zirconium(IV) silicate (ZrSiO4) (I41/amd, No. 141), complex of an aluminum-on-silicon substitution and a vacant oxygen site, charge +2, spin 1/2, about C1 symmetry, nucleus: Al with 4 O at 1.69 to 1.85 Å, part of the defect, 2.83 Å from the atom with the most spin | r2SCAN on HSE06 geometries (remark: the isotropic part lacks core polarization) | isotropic component of the aluminum-27 hyperfine interaction -0.09 MHz | ²⁷Al anisotropic hyperfine constant b (A∥ = a + 2b) 0.75 MHz
gaseous VO(NH2NH)Cl2 | ωB97X-D3(BJ) | magnitude of the dipole moment 6.15 D
a-InGaZnO (In:Ga:Zn = 10:1:1), In atom (bonded to 6 O; 3.50 Å from the defect) at an O vacancy (charge 0; the missing O was bonded to 2 Ga and 1 Zn; nearest metals Ga at 1.5 Å, Ga at 1.7 Å, Zn at 2.1 Å, Ga at 3.2 Å and In at 3.5 Å) | LAK on r2SCAN geometries (remark: such values missed their lab check, which had only other elements; a learned potential made the glass; it may ionize in a larger cell) | ¹¹⁵In quadrupolar coupling constant C_Q -231 MHz
alpha-aluminum(III) oxide, complex of a germanium-on-aluminum substitution and a silicon-on-aluminum substitution, minimum-energy configuration at every charge state | r2SCAN (remark: not checked against measurements) | lowest of the three principal elastic dipole components, charge -2, Fermi level pinned to the VBM (positive = lattice dilation) 22.2 eV | intermediate principal component of the defect elastic dipole in charge state -2, Fermi energy at the valence-band maximum, positive for a defect that expands the host 46.7 eV | maximum eigenvalue of the elastic dipole tensor P_ij for q = -2 and E_F = E_VBM (positive = expansive) 46.7 eV
a-InGaZnO (In:Ga:Zn = 2:1:3), hydroxyl's O at interstitial H (charge +1) | HSE06 on r2SCAN geometries (remark: such values missed their lab check; a learned potential made the glass; some sites include a lasting rearrangement of the glass) | mean magnitude of the nuclear quadrupole coupling constant C_Q of ¹⁷O over the 5 sites bonded to 1 In, 1 Ga and 1 Zn 5.49 MHz | average absolute ¹⁷O quadrupole coupling constant C_Q for the 5 sites where O is bonded to 1 In and 2 Zn 4.79 MHz | mean abs(C_Q) of ¹⁷O over 5 sites coordinated by 3 Zn 4.77 MHz
a-InGaZnO (In:Ga:Zn = 3:1:1), O atom (neighbours Ga at 1.85 Å (which has 4 O), Ga at 1.87 Å (4 O), In at 2.12 Å (5 O); 2.42 Å from the defect) at an O vacancy (charge +2; the missing O was bonded to 2 In and 1 Ga; nearest metals Ga at 2.1 Å, In at 2.2 Å, In at 2.3 Å, In at 3.2 Å and Zn at 3.3 Å) | LAK with a full core hole on r2SCAN geometries (remark: such values missed their lab check; a learned potential made the glass; includes a lasting rearrangement of the glass) | O K-edge NEXAFS onset shift referenced to the same atom without the defect 0.22 eV | O K-edge absorption centroid shift relative to the same atom without the defect -0.11 eV
4H-SiC(0001) with one H on each top Si atom, after adsorbing 12.2 H per nm², lateral cell area of 0.98 nm² | r2SCAN+rVV10 (remark: a rebuilt layer, which a real surface needn't reach; on the hexagonally stacked one of this polytype's two terraces) | mean q_Bader(Si) before modification, lifted surface Si bonded to 2 added H atoms 2.87 e
amorphous In-Ga-Zn oxide (In:Ga:Zn = 1:1:2), H atom (neighbours Ga at 1.69 Å (which has 3 O), Zn at 1.85 Å (3 O), Zn at 1.92 Å (3 O); nearest O at 2.55 and 2.73 Å) at an O vacancy with one H 3.4 Å away (charge 0; as H on metal; the missing O was bonded to 1 Ga and 3 Zn; the metals nearest to the vacant site are Zn at 1.8 Å, Ga at 1.8 Å, Zn at 2.9 Å, Zn at 3.4 Å and Zn at 3.4 Å) | HSE06 on r2SCAN geometries (remark: not checked against measurements; a learned potential made the glass; this form is never the stable one in HSE06) | isotropic hyperfine coupling a_iso(¹H) 3.2 MHz | smallest-magnitude principal value of the ¹H hyperfine tensor 1.9 MHz | ¹H hyperfine coupling tensor principal component (intermediate in magnitude) 2.2 MHz | ¹H HFCC (largest-magnitude principal component) 5.5 MHz
CaO in the rock-salt structure with Ba occupying 4 of the 16 Ca sites in the cell, P1, one SQS, σ_ij = 0, pseudocubic frame with a ≤ b ≤ c | PBEsol (remark: not checked against measurements; includes local shifts around the defects) | avg. Ca polar shift ∥ a 0.006 Å | average polar displacement of Ca along b 0.048 Å | mean Ca polar displacement along the c axis 0.085 Å | P_ion (formal charges) 11.4 μC/cm²
WSSe bilayer sliding from AbA BcB to AbA CaC stacking, lower layer S-W-Se and upper layer Se-W-S from the bottom, -2% equibiaxial strain, bottom-up stacking notation, uppercase anions | r2SCAN+rVV10 (remark: not checked against measurements) | areal sliding energy barrier 1.332 meV/Å^2 | interlayer shear strength 366 MPa | monolayer C11^2D 168.5 N/m | monolayer C12^2D 33.7 N/m
dmbd (2,3-dimethylbutadiene) H-loss step Ru(dmbd)(CO)3* → Ru(CH3C(CH2)C(CH2)CH2)(CO)3* + H* on Ru(10-15) precovered with 5.9 CO per nm², 1.69 nm² cell, dmbd: 2,3-dimethylbutadiene | optB88-vdW//rev-vdW-DF2 (remark: the same calculation in rev-vdW-DF2 missed its lab check on clean surfaces' barriers; the clean surface was searched harder than the layer) | ΔE_a,app (covered − clean), with gas-phase reference states 0.25 eV
aluminium arsenide (AlAs) (F-43m, No. 216), stretched along [100] with all other stress components relaxed to a constant 4 GPa hydrostatic pressure, stress and strain in excess of their hydrostatic values | r2SCAN (remark: past the first instability in r2SCAN) | strain perpendicular to both the pulling direction and [010] at 27.5% axial extension -5.9 % | strain perpendicular to both the pulling direction and [010] at 30% axial extension -6.3 % | strain perpendicular to both the pulling direction and [010] at 32.5% axial extension -7.1 % | strain perpendicular to both the pulling direction and [010] at 35% axial extension -8.1 %
hydroxylated anatase TiO2(001), with 4.7 terminal OH per nm², O atom (in C2H7O3Ti; bonded to H and Ti; accepting an H bond from O, donating an H bond to O) of the adsorbed product of the step O-Ti(OMe)3* + H2O → O-Ti(OH)(OMe)2* + MeOH (earlier: Ti(OMe)4 monomer binds at O-H and loses OMe as MeOH), coverage 0.78 per nm² | r2SCAN ΔSCF on r2SCAN+rVV10 geometries (remark: its lab check passed, but had no case like this; the real surface's full reconstruction is left out; the product may have lower forms) | O 1s binding energy (referenced to the vacuum level of the adsorbate-free surface, calibrated to one measured line) 536.72 eV | ΔBE(O 1s) vs. the substrate peak 1.07 eV | initial-state contribution to the O 1s core-level shift relative to the substrate peak -0.26 eV | ΔBE_final(O 1s) vs. substrate peak 1.33 eV
a-GaZnO (Ga:Zn = 1:5), O atom (bonded to 2 Ga and 1 Zn; 2.95 Å from the defect) at interstitial H (charge -1; as H on metal; nearest metals Zn at 1.5 Å, Zn at 2.0 Å, Zn at 2.7 Å, Zn at 2.8 Å and Zn at 3.0 Å) | HSE06 on r2SCAN geometries (remark: such values missed their lab check; a learned potential made the glass; usually not the lowest form at this charge) | C_Q(¹⁷O) 5.37 MHz
wurtzite GaN (P63mc), S on N's site next to interstitial H, net spin 1 μB at charge +1 and 0 μB at charge 0, in a metastable form at charge +1 | HSE06 (remark: one charge is never the lowest (negative U); the pair isn't bound at some charges; such values missed their lab check) | lattice relaxation energy in charge state +1, starting from the relaxed structure of charge state 0 0.80 eV | Huang-Rhys parameter for charge state +1, from the relaxed geometry of charge state 0 18 | effective vibrational energy ħΩ of the charge +1 state along the +1/0 configuration coordinate 40 meV | lattice relaxation energy in charge state 0, starting from the relaxed structure of charge state +1 1.08 eV | Huang-Rhys parameter for charge state 0, from the relaxed geometry of charge state +1 20 | effective vibrational energy ħΩ of the charge 0 state along the +1/0 configuration coordinate 51 meV
amorphous In-Ga oxide (In:Ga = 3:1), O atom (bonded to 3 In and 1 Ga; 3.52 Å from the defect) at an O vacancy (charge +2; the missing O was bonded to 3 In; nearest metals In at 2.4 Å, In at 2.6 Å, In at 2.8 Å, In at 2.8 Å and Ga at 2.9 Å) | r2SCAN (remark: such values missed their lab check; a learned potential made the glass) | C_Q(¹⁷O) 2.35 MHz | η (EFG) 0.57